First-principles data

third transition state in the aqueous cleavage of the Si-O bond of Si(OH)3-OSiH3 (a cluster model of SiO2) by water, 4 further explicit waters, in pure water, associative path; at this point: Si-O breaks by ωB97M-V/SMD//B3LYP-D4 → WBI(Si–O_leaving) 0.23, IAO-derived charge of the silicon center 1.90 e, intrinsic atomic orbital (IAO) charge of the departing oxygen -0.87 e
a-HfO₂ (6.7 OH/nm²), reaction [C2F3O2]* + HfCp(NMe2)3 → NMe2* + [C2F3O2]Hf(C5H5)(NMe2)2* (HfCp(NMe2)3 = (cyclopentadienyl)tris(dimethylamido)hafnium) at a full inhibitor layer of CF3COOH (bound by CF3COOH + OH* → C2O2F3* + H2O; 4.2 per nm²), surface cell area 1.19 nm², p = 10 Pa by transition-state theory on optB88-vdW//r2SCAN+rVV10 (remark: not checked against measurements; an unconfirmed saddle; one patch of a glass that a learned potential made; the product can fall back, so it assumes a further step that takes 1 s; with estimated vibrations) → log10(r_net / s⁻¹) per site at 150 °C, competing reactions neglected -11.6, log10(r_net / s⁻¹) per site at 250 °C, competing reactions neglected -12.8, log10(r_net / s⁻¹) per site at 350 °C, competing reactions neglected -13.6
diamond cubic elemental silicon, hafnium interstitial, overall spin moment 2 μB when the defect charge is +2, 3 μB when it is +1 by DD-r2SCAN (remark: the spin is unsure; such values missed their lab check) → vertical optical emission energy, conduction band to defect, charge +2 before capture 0.78 eV, vertical optical ionization energy, electron to the conduction band, initial charge state +1 0.94 eV, vertical emission energy for recombination of a valence band hole with the defect in charge state +1 0.21 eV, vertical absorption energy for exciting a valence band electron to the defect at charge +2 0.37 eV
bare Mo(110) surface, tricarbonyl(2,3-dimethylbutadiene)ruthenium adsorbed, slab cell with a surface area of 1.12 nm² by r2SCAN+rVV10 → dipole moment change per cell upon adsorption (positive end outward = positive) 0.44 e Å, work function change upon adsorption -0.76 eV, shift in the adsorption energy due to zero-point vibrations -0.08 eV, harmonic adsorption entropy at 250 °C and 1 bar -260 J/(mol K)